a regular Zn-O bond near the interface of amorphous HfO2 on amorphous InGa3Zn2O8, 0.2 Å into the amorphous InGa3Zn2O8 from interface 2, total charge 0, reaction: Zn-O + H2 → Zn-H + H-O / r2SCAN (remark: one path at one site in one model; not checked against measurements) / forward energy barrier: 0.12 eV / energy of the transition state relative to the final state: 0.72 eV / energy of the final state relative to the initial state: -0.61 eV
anatase TiO2 with 2 Al for Ti and 2 interstitial Li in 8 formula units, lowest arrangement found, stress-free, space group P-4m2, the ideal anatase cell's axes a ≤ b, single domain at 0 K and fixed strain / LDA (remark: the same calculation in r2SCAN+rVV10 missed its lab check) / isotropic average of the static dielectric tensor: 50.4 / static dielectric constant along a: 63.5 / εb(0): 63.5 / static dielectric constant along c: 24.0
amorphous TiO2 with 4.1 OH per nm², reaction MoCl5 → MoCl4* + Cl* at a full inhibitor layer of (dimethylamino)trimethylsilane (bound by SiMe3(NMe2) + H* → SiC3H9* + C2H7N; 3.4 per nm²), 1.46 nm² cell / rev-vdW-DF2//r2SCAN+rVV10 (remark: not checked against measurements; from a constrained structure, not a true saddle; one patch of a glass that a learned potential made; the top may be a constrained point on the way into the layer) / TS energy relative to separated reactants: 0.28 eV / ΔE‡ shift of the TS level by the inhibitor (inhibited − uninhibited, best site on each): 1.38 eV
one Mn atom on free-standing monolayer 1H-WS2 with one W vacancy / r2SCAN+rVV10 (remark: not checked against measurements; the atom falls into the opening, which then holds it; leaving the opening costs more) / energy barrier for passing through the monolayer from the landing site: 0.00 eV
gas-phase reaction MoOF4 + Si(OCH3)(OSiH3)3 → MoO(OSi(OSiH3)3)F3 + CH3F, second reactant: a molecular model of a methoxy group; surface modeled: silica / ωB97X-D3(BJ) / d(C–F) of the new bond in the second product: 1.39 Å / MBO of the newly formed C–F bond in product 2: 0.86 / partial atomic charge of carbon in the second product (Hirshfeld method): -0.01 e
Si(110) slab with H atoms on the remaining surface sites, band of the Si-H stretch of SiH bonded to three Si (one mode per cell) at the reacting site after the step SiH3* → SiH* + H2(g) (at two bonded surface atoms (Ge-SiH3 and Ge-H)), 1.3 nm² cell / rev-vdW-DF2 (remark: the product may have lower forms) / average bond length for the stretching mode: 1.505 Å
amorphous SiOCN with 11% H (modelled as Si40O40N18C10H14), reaction Si-O + NH3 → Si-NH2 + H-O of one molecule with one Si-O bond, at one 1.62 Å bond picked as typical, with the attacked Si bonded to 3 O and 1 N, and the leaving O to 2 Si at an angle of 120° to the bond / PBE0-D3(BJ) on r2SCAN+rVV10 geometries (remark: not checked against measurements; the glass is a bond-switching model) / reactant complex energy with respect to the isolated molecule and the empty glass: -0.62 eV
Y2Ir3Si5 in Ibam, r2SCAN structure, axes c < a < b / LAK / ρλ along the a axis at constant λ: 35.6 ×10⁻¹⁶ Ω m² / ρ₀λ product along b (constant mean free path approximation): 31.0 ×10⁻¹⁶ Ω m² / ρλ along the c axis at constant λ: 23.6 ×10⁻¹⁶ Ω m² / ρλ (constant λ, from direction-averaged σ): 29.2 ×10⁻¹⁶ Ω m²
gaseous ScI(OH), name: hydroxoiodoscandium / ωB97M-V//ωB97X-D3(BJ) (remark: not checked against measurements) / IP_ad: 6.55 eV
gas-phase dissociative electron attachment e⁻ + V(O)Me3 → VMe3⁻ + O / PBE0-D3(BJ)//ωB97X-D3(BJ) (remark: not checked against measurements) / minimum energy thermochemically required for the reaction at 0 K: 5.28 eV
gas-phase reaction cyclo[C(CHCH3)CHCHCHCH] → cyclo[C(CCH2)CHCHCHCH] + H2 / rev-vdW-DF2//PBE0-D3(BJ) (remark: not checked against measurements) / reaction enthalpy ΔrH at T = 298 K: 154.4 kJ mol⁻¹
HfSb₂ (hafnium antimonide) in Pnnm, r2SCAN structure, axes c < a < b / r2SCAN + Boltzmann transport with a constant mean free path (remark: not checked against measurements) / orbital MR (B ⊥ I, Bλ = 100 T nm, three-axis average): 3.9 % / orbital MR (B ⊥ I, Bλ = 1000 T nm, three-axis average): 120 % / longitudinal orbital MR (three-axis average, field × mean free path = 100 T nm): 1.2 % / longitudinal orbital MR (three-axis average, field × mean free path = 1000 T nm): 13 %
α-quartz SiO₂, (Fᵢ + N_O) complex, in its lowest form at each charge / HSE06 (remark: not checked against measurements) / (+/0) donor level above the valence band: 1.67 eV / rate of change with pressure of ET − EV for the (+1/0) level: 21 meV/GPa / pressure coefficient of the depth of the (+1/0) charge transition level below the conduction band edge: 84 meV/GPa
LaAuBi2 in P4/nmm, r2SCAN structure / LAK + Boltzmann transport with a constant mean free path (remark: not checked against measurements; without dispersion, so weakly bound layers or chains may lie too far apart) / orbital MR (B ⊥ I, Bλ = 100 T nm, three-axis average): 3.3 % / orbital MR (B ⊥ I, Bλ = 1000 T nm, three-axis average): 87 % / longitudinal orbital MR (three-axis average, field × mean free path = 100 T nm): 1.6 % / longitudinal orbital MR (three-axis average, field × mean free path = 1000 T nm): 24 %
Gd-doped polar orthorhombic ZrO₂ (Pca2₁) with Gd on 6.25% of cation sites and charge-compensating vacancies on 1.56% of O sites, (001) film at 0% biaxial strain, one quasi-random Zr30Gd2O63 cell, single domain, axis 1 the long one and 3 along the polarization as counted from fluorite / r2SCAN+rVV10 (remark: not checked against measurements) / e33: -1.24 C/m² / e31: -0.74 C/m² / e32: -1.64 C/m² / e15: -0.04 C/m² / e24: 0.85 C/m²
reactant complex of the gas-phase oxidative addition NbCp(CO)3 + Si2H6 → Nb(SiH3)2Cp(CO)3, singlet / ωB97X-D3(BJ) / length of the Si-Si bond cleaved in the reaction: 2.35 Å / MBO of the breaking Si–Si bond: 0.92 / Nb···Si separation for the shorter bond made in the reaction: 2.68 Å / MBO of the shorter Nb–Si bond formed by the reaction: 0.59 / internuclear distance R(Nb–Si) for the longer bond formed on going from reactants to products: 4.07 Å / Mayer bond order of the longer Nb-Si bond formed in the reaction: 0.00